DFT results

MVS predicts that Co$_{6}$SiSb (space group P4/mmm) (-2.25% uniaxial strain along [001]) has an average DOS within approximately ±0.2 eV of the Fermi level of 1.359 states/eV per atom, a degree of spin polarisation around E$_{F}$ of -64.35 % and a maximum site-projected spin moment of 1.719 μ_B.
r2SCAN predicts that La$_{2}$YIn$_{3}$S$_{6}$ (space group C2/m) (+1.5% biaxial strain in the (010) plane) (remark: doubtful) has an electron band mass of 0.99 m0.
PBEsol predicts that ordered Ba$_{0.5}$Sr$_{0.5}$Cl$_{2}$ (space group P4/mmm) (+0.8% biaxial strain in the (110) plane) has a calculated band-gap energy of 4.99 eV.
As measured, Ar (fcc, Fm-3m) at ambient pressure has a band gap of 14.2 eV. evGW0@r2SCAN gives Ar (space group Fm$\bar{3}$m) (at 4 GPa) a calculated band-gap energy of 14.02 eV.
r2SCAN predicts that Cs$_{4}$Sn$_{2}$Cl$_{4}$IBr$_{3}$ (space group Amm2) has a theoretical density of 3.709 g cm⁻³, a mean nearest-neighbor separation of 3.107 Å, an a of 7.885 Å, a b-axis length of 7.884 Å, a unit-cell edge length c of 18.40 Å and an average nearest-neighbor distance at the 6-coordinate Sn site of 2.865 Å.
HSEsol gives Rb3CoH6 (space group Fm-3m) an electron band mass of 0.69 m0.
rev-vdW-DF2 gives TiSeS$_{4}$ (space group P2/m) (-3.6% biaxial strain in the (100) plane, other dimensions held) a median optical transition energy of 2.114 eV, a strain energy per atom of 30.39 meV per atom and an average in-plane stress (tensile positive) of -6.994 GPa.
r2SCAN predicts that YCoIn$_{5}$ (space group P4/mmm) (+2.4% uniaxial strain along [001], other dimensions held) has an average DOS within approximately ±0.2 eV of the Fermi level of 0.352 states/eV per atom, a strain energy per atom of 5.051 meV per atom and an axial stress under uniaxial loading (tensile positive) of 2.936 GPa.
PBEsol predicts that Cs$_{2}$GeBr$_{3}$Cl$_{2}$I (space group Cm) has a directionally averaged hole effective mass (harmonic mean) of 0.758 m0.
HSE06+D3 predicts that CO2 (space group Pnma) (at 1.5 GPa) has a calculated band-gap energy of 8.50 eV.
PET-MAD-S 1.6 (machine-learned potential) gives RhSi$_{2}$ (space group Fm$\bar{3}$m) a formation enthalpy of -0.49 eV atom⁻¹.
HSE06 gives AlB$_{4}$N$_{5}$ (space group I$\bar{4}$m2) (-1.5% biaxial strain in the (100) plane) a unit-cell edge length c of 18.81 Å, a theoretical density of 3.604 g cm⁻³, a mean nearest-neighbor separation of 1.588 Å, a minimum first-shell distance around N of 1.560 Å, a d$_{max}$ from N to its first coordination shell of 1.588 Å and a strain perpendicular to the (100) plane of 0.432 %.
LDA predicts that Sc$_{3}$BiS$_{2}$ (space group Immm) has an average DOS within approximately ±0.2 eV of the Fermi level of 0.519 states/eV per atom.
r2SCAN predicts that RbPrSe$_{2}$ (space group R$\bar{3}$m) (at 0.5 GPa) (remark: doubtful) has an average DOS within approximately ±0.2 eV of the Fermi level of 0.800 states/eV per atom.
r2SCAN predicts that Pd$_{3}$S (space group Cmcm) has an average DOS within approximately ±0.2 eV of the Fermi level of 0.341 states/eV per atom.
r2SCAN gives Ni$_{9}$ZnBi$_{2}$ (space group P4/mmm) (on the lattice of Ni9ZnSb2) a speed of sound (shear waves, polycrystal) of 2.687 km s⁻¹ and an elastic Debye temperature θ$_{D}$ of 391.4 K.
rVV10 gives C2F6Hg2O6S2 (space group P-1) (at 6 GPa) (remark: doubtful: the cell isn't fully relaxed) a wavenumber of the lowest-lying optical phonon at the Brillouin zone centre (negative if imaginary) of 34.90 cm⁻¹.
r2SCAN+rVV10 predicts that MoTaS$_{4}$ (space group P$\bar{6}$m2) has an average DOS within approximately ±0.2 eV of the Fermi level of 0.389 states/eV per atom.
OFR2 predicts that InAl$_{3}$As$_{2}$P$_{2}$ (space group P3m1) (-1% uniaxial strain along [11-20]) has a V/N of 22.6 Å3/atom.
PBEsol gives CrNi$_{2}$Al (space group Fm$\bar{3}$m) a V/N of 11.7 Å3/atom.
vdW-DF3-opt1 gives NaAgGa$_{2}$Se$_{4}$ (space group I$\bar{4}$2m) a calculated smallest direct gap of 0.399 eV.
PBEsol+DMFT gives CdCu$_{2}$O$_{3}$ (space group Cmmm) a maximum long-time d-shell magnetic moment in the paramagnetic phase of 0.794 μ_B and a maximum equal-time d-shell moment of 0.922 μ_B.
B3PW91 predicts that Ba6ZrO8 (space group Fm-3m) has a calculated smallest direct gap of 4.462 eV.
CHGNet 0.3.0 (machine-learned potential) predicts that NbPd$_{2}$ (space group Immm) (+2% uniaxial strain along [100]) has a strain energy per atom of 1.244 meV per atom and an axial stress under uniaxial loading (tensile positive) of 0.848 GPa.
HSE06 predicts that In$_{3}$Al$_{2}$P$_{2}$N$_{2}$As (space group Pm) (+3% uniaxial strain along [001], other dimensions held) (remark: doubtful: the k-points may have missed a band edge, or a crossing of bands) has a calculated band-gap energy of 0.17 eV.
Measurements on AgInS2 (chalcopyrite, I-42d) find a band gap of 1.9 eV (298 K, low-temperature form). HSE06 predicts that AgInS$_{2}$ (space group Ama2) has a calculated band-gap energy of 0.26 eV.
r2SCAN gives SrAgGe$_{3}$ (space group I4mm) a V/N of 22.0 Å3/atom.
r2SCAN predicts that Pb3Sn3S4Se2 (space group P3m1) (-2% uniaxial strain along [11-20]) (remark: doubtful: the cells may differ in a second way, such as a distortion that only some of them made, so their differences needn't come from the stated change) has a calculated smallest direct gap of 0.274 eV.
EAM (force field) predicts that Mg$_{2}$PdAl (space group P6$_{3}$/mmc) has a V/N of 20.1 Å3/atom.
N12-SX predicts that MgSnCl$_{6}$ (space group P312) has a calculated band-gap energy of 3.21 eV.
r2SCAN predicts that Zr2GeC MAX phase (space group P63/mmc) (+2.25% biaxial strain in the (0001) plane) has a strain perpendicular to the (0001) plane of -1.627 %.
GW (G₀W₀@r2SCAN) gives MgTiCl$_{6}$ (space group P$\bar{3}$) a calculated band-gap energy of 4.12 eV.